## Cu (Fm-3m)
DFT (LDA) results
single-crystal elastic constant C44: 99.78 GPa
Poisson's ratio from the Hill-averaged bulk and shear moduli: 0.349
vL (polycrystal): 5.335 km/s
S-wave velocity of the polycrystalline material: 2.572 km/s
θD from the mean sound velocity: 387.8 K
experiment: C44 75 GPa (cubic, single crystal, 298 K), Poisson's ratio 0.35 (fcc, 293 K), longitudinal speed of sound 4760 m/s, or 4.76 km/s (298 K, annealed), transverse speed of sound 2.33 km/s (annealed), Debye temperature 315 K (3-layer polytype, calorimetric, Debye curve matched to heat capacity at half of 3R)

## La-Y-Rh-Ga compound LaYRh6Ga4 (P6/mmm)
PET-OMat-S (machine-learned potential) results
single-crystal elastic constant C44: 69.91 GPa
Poisson's ratio from the Hill-averaged bulk and shear moduli: 0.281
vL (polycrystal): 5.189 km/s
S-wave velocity of the polycrystalline material: 2.865 km/s
θD from the mean sound velocity: 365.6 K

## Li-Cd-Sn-Ga compound Li2CdSnGa2 (R3m)
MACE-MPA-0 (machine-learned potential) results
single-crystal elastic constant C44: 15.74 GPa
Poisson's ratio from the Hill-averaged bulk and shear moduli: 0.290
vL (polycrystal): 3.436 km/s
S-wave velocity of the polycrystalline material: 1.867 km/s
θD from the mean sound velocity: 222.7 K

## manganese nickel cadmium silicide (Mn2Ni4CdSi) (R-3m)
SevenNet-l3i5 (machine-learned potential) results
single-crystal elastic constant C44: 34.40 GPa

## Ni-Al compound NiAl2 (Fm-3m), at the lattice parameters of AuAl2
DFT-PBEsol results
single-crystal elastic constant C44: 37.23 GPa
highest spin magnetic moment among all atomic sites: 0.000 μB
Poisson's ratio from the Hill-averaged bulk and shear moduli: 0.186
vL (polycrystal): 5.234 km/s
S-wave velocity of the polycrystalline material: 3.249 km/s
θD from the mean sound velocity: 406.9 K

## TaSiC2 (P3m1)
PET-OMAD-S (machine-learned potential) results
single-crystal elastic constant C44: 53.78 GPa
Poisson's ratio from the Hill-averaged bulk and shear moduli: 0.314
vL (polycrystal): 6.362 km/s
S-wave velocity of the polycrystalline material: 3.310 km/s
θD from the mean sound velocity: 479.1 K

## chromium iron phosphide (CrFeP2) (P-3m1)
MACE-MPA-0 (machine-learned potential) results
single-crystal elastic constant C44: 192.4 GPa
Poisson's ratio from the Hill-averaged bulk and shear moduli: 0.319

## rhenium manganese aluminum silicide (ReMnAl2Si2) (P-4m2)
PET-OMat-S (machine-learned potential) results
remark: not the ground state
single-crystal elastic constant C44: 66.80 GPa

## Cd4Hg2S3Se3 (P3m1)
MACE-MPA-0 (machine-learned potential) results
single-crystal elastic constant C44: 11.66 GPa
Poisson's ratio from the Hill-averaged bulk and shear moduli: 0.360
vL (polycrystal): 3.274 km/s
S-wave velocity of the polycrystalline material: 1.531 km/s
θD from the mean sound velocity: 168.0 K

## CuSbS2 (R-3m)
PET-OMAD-S (machine-learned potential) results
single-crystal elastic constant C44: 24.73 GPa
Poisson's ratio from the Hill-averaged bulk and shear moduli: 0.382
vL (polycrystal): 4.472 km/s
S-wave velocity of the polycrystalline material: 1.954 km/s
θD from the mean sound velocity: 250.7 K
experiment: CuSbS2 (Pnma): longitudinal speed of sound 3.13 km/s (single crystal, ultrasound)

## PtBi4 (P4/nbm)
PET-OMat-S (machine-learned potential) results
single-crystal elastic constant C44: 8.18 GPa

## Sn2Si5C2Ge5 (R3m)
PET-MAD-S 1.6 (machine-learned potential) results
single-crystal elastic constant C44: 45.28 GPa
Poisson's ratio from the Hill-averaged bulk and shear moduli: 0.260
empirically predicted hardness HV: 7.205 GPa
vL (polycrystal): 5.670 km/s
S-wave velocity of the polycrystalline material: 3.228 km/s
θD from the mean sound velocity: 394.8 K

## Cu-Ru compound CuRu (Pm-3m)
DFT-PBE results
single-crystal elastic constant C44: 168.4 GPa
Poisson's ratio from the Hill-averaged bulk and shear moduli: 0.367

## sodium strontium tin oxide (Na2SrSnO4) (P-6m2)
MACE-MPA-0 (machine-learned potential) results
single-crystal elastic constant C44: 40.74 GPa
Poisson's ratio from the Hill-averaged bulk and shear moduli: 0.374

## CdZnGe2O6 (R3)
SevenNet-l3i5 (machine-learned potential) results
single-crystal elastic constant C44: 19.59 GPa
Poisson's ratio from the Hill-averaged bulk and shear moduli: 0.333
vL (polycrystal): 5.142 km/s
S-wave velocity of the polycrystalline material: 2.572 km/s
θD from the mean sound velocity: 384.6 K

## Ni-Ru compound NiRu2 (P-3m1)
SevenNet-0 (machine-learned potential) results
single-crystal elastic constant C44: 16.95 GPa
Poisson's ratio from the Hill-averaged bulk and shear moduli: 0.442
vL (polycrystal): 5.510 km/s
S-wave velocity of the polycrystalline material: 1.782 km/s
θD from the mean sound velocity: 256.8 K

## WSiC2 (P63mc)
PET-OMat-S (machine-learned potential) results
single-crystal elastic constant C44: 69.72 GPa

## InAlBi2 (R3m)
PET-MAD-S 1.6 (machine-learned potential) results
single-crystal elastic constant C44: 18.88 GPa
Poisson's ratio from the Hill-averaged bulk and shear moduli: 0.277
vL (polycrystal): 3.230 km/s
S-wave velocity of the polycrystalline material: 1.794 km/s
θD from the mean sound velocity: 181.5 K

## ZnGeN2 (R3m)
PET-OMAD-S (machine-learned potential) results
single-crystal elastic constant C44: 68.29 GPa

## lithium bismuthate (LiBiO3) (R-3c)
MACE-MPA-0 (machine-learned potential) results
single-crystal elastic constant C44: 55.84 GPa
Poisson's ratio from the Hill-averaged bulk and shear moduli: 0.292
vL (polycrystal): 4.955 km/s
S-wave velocity of the polycrystalline material: 2.685 km/s
θD from the mean sound velocity: 384.3 K

## Ru-Co-Al compound RuCoAl2 (P4/mmm)
SevenNet-0 (machine-learned potential) results
single-crystal elastic constant C44: 72.97 GPa
Poisson's ratio from the Hill-averaged bulk and shear moduli: 0.369
vL (polycrystal): 6.193 km/s
S-wave velocity of the polycrystalline material: 2.822 km/s
θD from the mean sound velocity: 406.1 K

## Zr2NbCN2 (I4mm)
PET-OMat-S (machine-learned potential) results
single-crystal elastic constant C44: 122.7 GPa
Poisson's ratio from the Hill-averaged bulk and shear moduli: 0.253
vL (polycrystal): 7.776 km/s
S-wave velocity of the polycrystalline material: 4.471 km/s
θD from the mean sound velocity: 644.9 K

## thorium vanadium hydride (ThV2H2) (P6/mmm)
PET-OMat-S (machine-learned potential) results
single-crystal elastic constant C44: 77.84 GPa
Poisson's ratio from the Hill-averaged bulk and shear moduli: 0.286
vL (polycrystal): 4.326 km/s
S-wave velocity of the polycrystalline material: 2.369 km/s
θD from the mean sound velocity: 334.4 K

## Sn3SiO8 (R-3)
SevenNet-0 (machine-learned potential) results
single-crystal elastic constant C44: 85.72 GPa
Poisson's ratio from the Hill-averaged bulk and shear moduli: 0.290
vL (polycrystal): 7.256 km/s
S-wave velocity of the polycrystalline material: 3.945 km/s
θD from the mean sound velocity: 598.7 K

## Ir4GeSi3 (R3)
PET-OMat-S (machine-learned potential) results
single-crystal elastic constant C44: 70.59 GPa

## La-Ni-Al compound La2NiAl8 (P4/mmm)
MACE-MPA-0 (machine-learned potential) results
single-crystal elastic constant C44: 48.66 GPa

## Bi5SbSe3Te3 (P3m1)
GFN1-xTB (tight binding) results
single-crystal elastic constant C44: 17.48 GPa
Poisson's ratio from the Hill-averaged bulk and shear moduli: 0.399

## simple cubic bismuth
DFT (r2SCAN) results
single-crystal elastic constant C44: 7.74 GPa
Poisson's ratio from the Hill-averaged bulk and shear moduli: 0.325
experiment: Bi (R-3m): Poisson's ratio 0.3336 (polycrystal, 298 K)

## tantalum niobium vanadium nitride (Ta2Nb3VN6) (P3m1)
PET-MAD-S 1.6 (machine-learned potential) results
single-crystal elastic constant C44: 211.1 GPa
Poisson's ratio from the Hill-averaged bulk and shear moduli: 0.200
vL (polycrystal): 7.540 km/s
S-wave velocity of the polycrystalline material: 4.618 km/s
θD from the mean sound velocity: 693.2 K

## tantalum niobium carbide (Ta2Nb3C5) (P-6m2)
PET-MAD-S 1.6 (machine-learned potential) results
single-crystal elastic constant C44: 23.90 GPa

## InAlPAs (P3m1)
PET-MAD-S 1.6+D3(BJ) (machine-learned potential) results
single-crystal elastic constant C44: 27.36 GPa
Poisson's ratio from the Hill-averaged bulk and shear moduli: 0.291
empirically predicted hardness HV: 5.005 GPa
vL (polycrystal): 5.119 km/s
S-wave velocity of the polycrystalline material: 2.778 km/s
θD from the mean sound velocity: 320.2 K

## KHfPBr2 (P-6m2)
PET-MAD-S 1.6 (machine-learned potential) results
single-crystal elastic constant C44: 19.60 GPa
Poisson's ratio from the Hill-averaged bulk and shear moduli: 0.384